Calculated properties

harmonic transition-state theory on r²SCAN+rVV10//rev-vdW-DF2 predicts that the reaction cyclo[CCHCH2CH2CHCHCH2CH]* → cyclo[CCH2CH2CHCCHCH2CH]* + H* on Pt(111) (remark: the same calculation in rev-vdW-DF2 missed its lab check on barriers) has a log10 of the forward rate constant in s⁻¹ at 200 °C of 9.2, a log10 of the forward rate constant in s⁻¹ at 300 °C of 9.8, a log10 of the forward rate constant in s⁻¹ at 400 °C of 10.2 and a lg(k_rev/s⁻¹) at 300 °C, site-normalised, unit coverages of 5.6.
r²SCAN gives a pair made of an O-on-N substitution and a Si-on-B substitution in h-BN (at the measured lattice, charge 0, atom: O with 2 B at 1.44 Å and 1 Si at 1.91 Å, part of the defect) a net Bader charge on O in the ground state of -1.67 e.
r²SCAN+rVV10 gives a free-standing (001) film of 6 cation layers cut from monoclinic (P21/c) ZrO2 (2×1 cell, bare, doped with 2 La for Zr and 1 O vacancy per 54 Å² cell, dopants in the middle layers) (remark: not checked against measurements; the doped film is only metastable) an energy to incorporate lanthanum from hexagonal La₂O₃ while expelling monoclinic ZrO₂ of 0.362 eV per La and an unsigned change in vacuum-level step relative to the undoped film of 0.37 eV.
DD-r²SCAN gives a pair made of an O-on-N substitution and a S-on-N substitution in wurtzite AlN [#186] (charge-state-specific ground-state geometry) (remark: the pair may not be bound; not checked against measurements) a relaxation volume of the defect with charge +2, electron chemical potential at the VBM of 11.4 Å^3, a trace of the relaxation volume tensor for q = +2, EF at the CBM of 25.4 Å^3, a rate of change of the formation energy with equibiaxial tensile strain in (001), charge +2, Fermi level at the top of the valence band of -67 meV/% and a dE^f/dε under [100] uniaxial tension, charge state +2, EF = EV of -24 meV/%.
PBE0-D3(BJ)/SMD//B3LYP-D4 gives Al–P bond cleavage in AlCl₂(H₂O)-PH₂ (a cluster model of AlP) by OH⁻ in aqueous solution (1 M etchant, +3 explicit H2O, hydrolytic cleavage) (remark: this method missed its lab check; a lower path may exist; the metal has fewer neighbors than in many solids, so may react far more easily than its film; the metal may hold too few waters; ωB97M-V's barriers on metals are below measured ones) an activation free energy at 25 °C (largest rise from the reactants or any earlier minimum) of 51.6 kJ/mol and a log10 of the reaction rate per bond in 1/s from the Eyring equation at 25 °C with 1 M etchant of 3.8.
HISS gives an O vacancy near the interface of SiO2 on Si0.5Ge0.5(001) strained to Si (5.7 Å into the amorphous SiO2 from interface 1, total charge 0, reaction: Si-Si + a free H atom → Si• + H-Si, or a bridge of H) (remark: one path at one site in one model; not checked against measurements) an energy of the initial state relative to the neutral site alone and an isolated H atom of 0.02 eV, a transition-state energy relative to the neutral site plus a free H atom of 0.07 eV and a final-state total energy relative to the neutral site and atomic H in vacuum of -2.03 eV.
LAK on r²SCAN geometries predicts that an O atom (bonded to 1 In and 2 Ga; 2.42 Å from the defect) at interstitial H (charge +1; as a hydroxyl; nearest metals Ga at 2.5 Å, In at 2.6 Å, Ga at 2.7 Å, Ga at 2.8 Å and In at 3.2 Å) in amorphous In-Ga oxide (In:Ga = 1:2) (remark: such values missed their lab check; a learned potential made the glass) has a nuclear quadrupole coupling constant C_Q of ¹⁷O of 4.37 MHz.
r²SCAN+rVV10 gives β-Si₃N₄(0001), bare and rearranged, with 5.3 groups of 2 N per nm² each exchanged for 3 O (A = 1.50 nm² per surface cell) (remark: a rebuilt layer, which a real surface needn't reach; the slab may be too thin) a lowest unoccupied state in the upper half of the slab, referenced to the vacuum level of -2.32 eV.
r²SCAN+rVV10 predicts that a loss peak (mostly the O-H stretch of OH bonded to Ga) in the infrared difference spectrum (after less before, reacting groups only, field normal to the surface, 20 cm-1 line width) of the step O-H* + SiMe3(NMe2) → O-SiMe3* + HNMe2 on GaAs(110) surface with each top-layer Ga capped by one OH and each top-layer As by one H (A_cell = 1.4 nm²) (remark: not checked against measurements; the product may have lower forms) has a decrease in IR intensity per cell (single-line equivalent, matched by peak height) of 1.3 km/mol.
LAK on r²SCAN geometries gives an In atom (bonded to 5 O at 2.10 to 2.21 Å) (the higher in coupling of 2 such) in amorphous In-Ga-Zn oxide (In:Ga:Zn = 10:1:1) (defect-free, quenched sample 7) (remark: such values missed their lab check, which had only other elements; a learned potential made the glass) an indium-115 quadrupolar coupling C_Q of 266 MHz.
r²SCAN on HSE06 geometries gives a pair made of a Ti-on-Si substitution and an O interstitial defect in 4H-SiC (4H polytype, charge -1, spin 1/2, on the quasi-cubic site of Si, about Cs symmetry, nucleus: Si with 4 C at 1.84 to 1.92 Å, 2.96 Å from the atom with the most spin) (remark: this charge is never the stable one; sensitive to the k-mesh) a local spin population from Voronoi analysis of 0.065 electrons.
harmonic transition-state theory on RPBE//rev-vdW-DF2 predicts that the reaction Ni(cyclo[C(CHCH3)CHCHCHCH])* → Ni* + cyclo[C(CHCH3)CHCHCHCH]* on Ni-terminated δ-Ni2Si(100) (axes b < a < c) precovered with 15.3 Si per nm² (lateral cell area: 1.05 nm²) (remark: the saddle has no imaginary mode on a rigid slab; DFT didn't follow the whole path; the saddle is mainly another motion than the bond's breaking) has a log10 of the forward rate constant in s⁻¹ at 200 °C of 2.9, a log10 of the forward rate constant in s⁻¹ at 300 °C of 4.6, a log10 of the forward rate constant in s⁻¹ at 400 °C of 5.8 and a lg(k_rev/s⁻¹) at 300 °C, site-normalised, unit coverages of 4.2.
harmonic transition-state theory on rev-vdW-DF2 gives the reaction Rh(cod)(Cp)* + H* → Rh(cod)* + CpH* on Rh(211) (cod: 1,5-cyclooctadiene) (remark: this method missed its lab check on barriers; an adsorbate's ring lies on the surface, and has nearly left its metal; the saddle is only one stage's, and another may be higher; a lower path, on which other bonds change too, may exist; DFT didn't follow the whole path) a base-10 logarithm of the per-site forward rate constant in s⁻¹ at 200 °C and unit coverages of 2.0, a base-10 logarithm of the per-site forward rate constant in s⁻¹ at 300 °C and unit coverages of 4.0 and a base-10 logarithm of the per-site forward rate constant in s⁻¹ at 400 °C and unit coverages of 5.3.
HSE06 on r²SCAN geometries gives an O atom (bonded to 2 In and 1 Ga; 2.45 Å from the defect) at an O vacancy with one H 2.2 Å away (charge -1; as H on metal; the missing O was bonded to 2 In and 1 Zn; the metals nearest to the vacant site are In at 1.6 Å, Zn at 1.7 Å, In at 2.4 Å, Ga at 3.3 Å and In at 3.5 Å) in amorphous InGaZnO_x (In/Ga/Zn molar ratio 3/1/1) (remark: such values missed their lab check; a learned potential made the glass; it may ionize in a larger cell; metals trap two of the electrons, and in HSE06 such forms are almost never as stable as charge +1) a nuclear quadrupole coupling constant C_Q of ¹⁷O of 5.53 MHz.
LDA predicts that (Si, Sn)-codoped t-HfO₂ (P42/nmc) with dopants on 6.25% and 6.25% of cation sites, respectively (stress-free, Hf₂₈Si₂Sn₂O₆₄ SQS supercell, one configuration) (remark: the same calculation in r2SCAN+rVV10 missed its lab check; the polar phase is strongly distorted; the tetragonal cell is distorted, and is tetragonal only on average) has a total energy difference with respect to the polar Pca2_1 polymorph of -31.3 meV per formula unit.
RPBE//rev-vdW-DF2 predicts that adsorbed SiFI on Si/Ti-terminated Ti₅Si₃(0001) (remark: the same calculation in rev-vdW-DF2 missed its lab check; the program warned about an electronic state) has an E_f (vs. HF(g), SiH₄(g), HI(g), H₂(g)) of -2.81 eV.
optB88-vdW//rev-vdW-DF2 gives the elementary step Nb(CH₃)₃Cl₂(ads) + Si(ads) → Nb(CH₃)₃Cl(ads) + SiCl(ads) on Si-terminated NbSi₂(101̄2) at a precoverage of 13.7 Si nm⁻² (lateral cell area: 1.53 nm²) (remark: the same calculation in rev-vdW-DF2 missed its lab check on clean surfaces' barriers; the layer has a lower arrangement that the search missed; the surface itself rearranges) a coverage-induced shift of the transition-state energy from its clean-surface value, both relative to the gas phase of 1.07 eV.
r²SCAN gives an O atom (bonded to 2 Ga and 1 Zn; 3.56 Å from the defect) at an O vacancy holding two H (charge +2; as one H on metal and a hydroxyl; the missing O was bonded to 1 Ga and 3 Zn; nearest metals Ga at 1.6 Å, Zn at 2.1 Å, Zn at 2.1 Å, Zn at 2.6 Å and In at 3.4 Å) in amorphous InGaZnO_x (In/Ga/Zn molar ratio 1/3/6) (remark: such values missed their lab check; a learned potential made the glass) a nuclear quadrupole coupling constant C_Q of ¹⁷O of 4.55 MHz and an electric-field-gradient (EFG) asymmetry η of 0.12.
RPBE on rescaled r²SCAN geometries gives cleavage fracture on (210) planes in Ir [#225] (cleaved between atomic layers spaced 0.86 Å apart) (remark: not checked against measurements) a relaxed work of separation W_sep in the 1×1 surface cell (both surfaces combined) of 5.62 J/m^2, a rigid decohesion energy (sum over both surfaces, no relaxation) of 6.00 J/m^2 and a critical stress σc for rigid cleavage, estimated at the r²SCAN peak-stress opening of 36.5 GPa.
r²SCAN predicts that substitutional Te on the Ge site at a perfect screw dislocation in Ge [#227] (Burgers vector 1/2⟨110⟩, line along ⟨110⟩, core structure: glide set, reconstructed with a double period, one defect per 16.1 Å of line) (remark: this method missed its lab check in Si; the clean core has a lower form, which was corrected for) has an Eb to the dislocation (Eb > 0 attractive), EF − E_VBM = 0.05 eV of 0.86 eV and an Eb to the dislocation (Eb > 0 attractive), EF − E_VBM = 0.15 eV of 1.06 eV.
r²SCAN+rVV10//rev-vdW-DF2 predicts that the reaction Al(CH3CH(CH2)CH3)3* → Al(CH3CH(CH2)CH3)2* + CH3CH(CH2)CH3* on Al-terminated θ-CuAl2(001) precovered with 5.5 I per nm² (lateral cell area: 1.83 nm²) (remark: the same calculation in rev-vdW-DF2 missed its lab check on clean surfaces' barriers; it may split as it lands; the surface itself rearranges; the layer rearranges into a higher form than its reference, and a lower one may exist; the search may have missed a lower arrangement of the layer; only an estimate, as no saddle converged) has an activation energy from the adsorbed reactant of 0.97 eV.
HSE06 (partly with r²SCAN force constants) + T-matrix and Boltzmann transport predicts that a Cl-on-O substitution in α-Ga₂O₃ [#167] (1×10²⁰ cm⁻³ of defects in the +1 charge state, neglecting phonon-carrier scattering) (remark: the same calculation in r2SCAN missed its lab check on dopants that give free carriers; the defect's scattering is probably a little low) has an average rate of phonon scattering by defects at 1.5 THz of 1.3 ns⁻¹, an average rate of phonon scattering by defects at 2 THz of 4.7 ns⁻¹, an average rate of phonon scattering by defects at 3 THz of 72 ns⁻¹, an average rate of phonon scattering by defects at 4 THz of 85 ns⁻¹, an average rate of phonon scattering by defects at 6 THz of 77 ns⁻¹ and an average rate of phonon scattering by defects at 8 THz of 110 ns⁻¹.
GGA-PBEsol gives C at the Σ11 (113)[1-10] symmetric tilt grain boundary in fcc Ag (one solute atom per 0.70 nm²) (remark: the same calculation in r2SCAN missed its lab check) a segregation energy at the most stable site, relative to an interstitial site in bulk Ag (negative = favorable segregation) of -0.40 eV.
r²SCAN ΔSCF on r²SCAN+rVV10 geometries gives a C atom (in C6H8N, which has no bond to the surface; bonded to 2 C and N) of reacted aniline (turned into C6H8N (with H from the slab, with no bond to the surface)) on hydroxylated α-Al2O3(0001), with 5.1 terminal OH and 5.1 bridging OH per nm² (coverage 0.73 per nm²) (remark: other products may be lower) an EB(C 1s) (adsorbate-free surface E_vac = 0, calibrated to one experimental line) of 292.27 eV.
ωB97M-V without VV10//ωB97X-D3(BJ) gives gaseous CoH(cod) (name: (1,5-cyclooctadiene)hydridocobalt) (remark: a ground state's spin is unsure) a μ_tot of 4.65 D.
HSE06+D3(BJ)//r²SCAN+rVV10 predicts that Bi_6 cluster on the clean MgO(100) surface (non-reacted adsorption configuration) (remark: the same calculation in r2SCAN+rVV10 missed its lab check; the flat form isn't level) has an energy of the heaped or upright form relative to the flat-lying form of -1.46 eV.
r²SCAN predicts that the Σ5 (310) symmetric tilt grain boundary about the [001] axis in L12 Al₃Sc, with Mg substituting for Sc (1.89 solute atoms/nm²) has a d_min(Mg-Al) of 2.94 Å, a d_min(Mg-Sc) of 3.26 Å and a grain boundary expansion relative to the clean boundary, measured along the boundary normal of -0.05 Å.
DD-PBE0 on HSE06 geometries predicts that a pair made of a La-on-Zr substitution and a vacant O site in zircon (ZrSiO₄) (charge 0, spin 1/2, about Cs symmetry, nucleus: Zr with 7 O at 2.06 to 2.26 Å, 3.17 Å from the atom with the most spin) (remark: this charge is never the stable one; the isotropic part is numerically unsure by about 3 MHz; the isotropic part lacks core polarization) has an isotropic ⁹¹Zr HFCC of 4.99 MHz.
r²SCAN ΔSCF predicts that a metal with a share of the trapped electrons at interstitial H (charge -1; with two electrons trapped on metals) in amorphous InGaZnO_x (In/Ga/Zn molar ratio 2/1/2) (remark: not checked against measurements; a learned potential made the glass; most sites may ionize in a larger cell; some sites aren't minima in HSE06; most sites include a lasting rearrangement of the glass; most sites are probably less stable than at charge +1) has a 1σ of the In 3d CLS (N = 34 sites with In as that atom) of 0.24 eV.
r²SCAN on HSE06 geometries gives a Tc-on-Ga substitution in cubic GaP (charge -1, spin 1/2, about C3v symmetry, nucleus: Ga with 4 P at 2.34 to 2.37 Å, 3.93 Å from the atom with the most spin, mean of 3 alike) a local spin population from Voronoi analysis of 0.035 electrons.
r²SCAN predicts that a Ge-on-Hf substitution in Hf1 O4 Zr1 [#7] (overall spin moment 1 μB when the defect charge is -1, 0 μB when it is -2) (remark: one charge is never the lowest (negative U); this method missed its lab check) has an E(-/2-) - E_VBM of 2.91 eV and an E_CBM - E(-/2-) of 1.56 eV.
r²SCAN gives Nb hopping between interstitial positions in Rh1 Si1 [#62] (b is the shortest and c the longest lattice vector) a Bader charge on Nb at the saddle point of 1.00 e, a m_Nb at the TS of 0 μ_B, a V_rel (saddle point) of 26.9 Å^3, a shortest Nb-Si interatomic distance at the saddle point of 2.35 Å and a shortest Nb-Rh interatomic distance at the saddle point of 2.42 Å.